DFT results

α-cristobalite SiO<sub>2</sub>(101) surface with a single-silanol density of 4.9 nm⁻², reaction O-HfCl3* + H2O → O-HfCl2(OH)* + HCl (co-reactant's ligand exchange; following O-H* + HfCl4 → O-HfCl3* + HCl; the grafted Hf is bonded to one O and one OH of the surface), 1.63 nm² surface cell | HSE06-D3(BJ)//r2SCAN+rVV10 (remark: not checked against measurements) | adsorption energy of the reactant before it reacts (negative values mean binding): -0.95 eV | energy change on going from the separated reactants to the separated products: 0.32 eV | reaction energy at the most stable site found, from separated reactants to separated products: 0.26 eV | reaction energy from separated reactants to adsorbed products, before desorption: 0.10 eV | desorption energy of the gaseous product: 0.22 eV
otherwise H-covered Si(110), reaction SiHCl3(g) → SiCl3* + H* (dissociative adsorption) at two bonded surface atoms (bare Si and bare Si), 1.25 nm² cell | RPBE//r2SCAN+rVV10 (remark: not checked against measurements) | adsorption energy of the reactant before it reacts (negative values mean binding): 0.29 eV | E(product) − E(separated reactants): -1.30 eV
β-Si3N4(0001) with 6.0 NH2 and 6.0 NH per nm², reaction N-Ti(NMe2)3* + NH3 → N-Ti(NH2)(NMe2)2* + HNMe2 (co-reactant's ligand exchange; following N-H* + Ti(NMe2)4 → N-Ti(NMe2)3* + HNMe2; the grafted Ti is bonded to one NH of the surface), 1.50 nm² cell | HSE06-D3(BJ)//r2SCAN+rVV10 (remark: not checked against measurements) | adsorption energy of the reactant before it reacts (negative values mean binding): -0.34 eV | energy change on going from the separated reactants to the separated products: -0.04 eV | reaction energy from separated reactants to adsorbed products, before desorption: 0.24 eV
non-crystalline InGaZnO<sub>4</sub> with 6.9 surface OH per nm², reaction O-Ti(OiPr)3* + H2O → O-Ti(OH)(OiPr)2* + iPrOH (co-reactant's ligand exchange; following O-H* + Ti(OiPr)4 → O-Ti(OiPr)3* + iPrOH; the grafted Ti is bonded to one O and one OH of the surface), 1.16 nm² surface cell | rev-vdW-DF2//r2SCAN+rVV10 (remark: not checked against measurements; one patch of a glass that a learned potential made) | adsorption energy of the reactant before it reacts (negative values mean binding): -0.97 eV | energy change on going from the separated reactants to the separated products: 0.07 eV | reaction energy at the most stable site found, from separated reactants to separated products: 0.05 eV | reaction energy from separated reactants to adsorbed products, before desorption: -0.46 eV | desorption energy of the gaseous product: 0.53 eV
(111) surface of diamond covered with hydrogen except at the reaction site, reaction C2H4(g) → C2H4* (addition to dangling bonds; one C atom bonds to the bare site) at a bare C atom, H adsorbed on a neighbouring C atom, 0.88 nm² slab cell | ωB97M-V//r2SCAN+rVV10 (remark: not checked against measurements) | adsorption energy of the reactant before it reacts (negative values mean binding): -0.23 eV | E(product) − E(separated reactants): -0.67 eV
4H-SiC(0001):H (1 H per top Si), etch step (*C)3SiH + CF3(g) → (*C)3Si• + CHF3(g) (CF3• taking H), 0.98 nm² surface cell | HSE06-D3(BJ)//r2SCAN+rVV10 (remark: not checked against measurements; on the hexagonally stacked one of this polytype's two terraces) | ΔE<sub>ads</sub> prior to reaction (< 0 when bound): -0.16 eV | ΣE(isolated products) − ΣE(isolated reactants): -0.71 eV | reaction energy from separated reactants to adsorbed products: -0.88 eV | desorption energy of the gas-phase product: 0.17 eV
AlN(10-10) with adsorbed NH<sub>2</sub> (one per top Al) and H (one per top N), reaction N-H* + SiH2Cl2 → N-SiH2Cl* + HCl (first ligand exchange), 0.93 nm² surface cell | r2SCAN+rVV10 (remark: not checked against measurements) | adsorption energy of the reactant before it reacts (negative values mean binding): -1.03 eV | energy change on going from the separated reactants to the separated products: -0.01 eV | reaction energy at the most stable site found, from separated reactants to separated products: -0.17 eV | reaction energy from separated reactants to adsorbed products, before desorption: -0.48 eV | desorption energy of the gaseous product: 0.47 eV
Si0.5Ge0.5(100)-(2×1), with one F on each dimer atom, etch step (*Ge)2(*GeF)SiF + HF(g) → (*Ge)(*GeF)SiF2 + *GeH (HF breaking the Si-Ge back bond), at the Si that starts bonded to F at 1.59, Ge at 2.38, Ge at 2.38 and Ge at 2.46 Å, whose 2.38 Å bond breaks, 1.22 nm² cell | r2SCAN+rVV10 (remark: not checked against measurements; one random arrangement of the alloy) | ΔE<sub>ads</sub> prior to reaction (< 0 when bound): -0.59 eV | energy change on forming the product from the separated reactants: -0.80 eV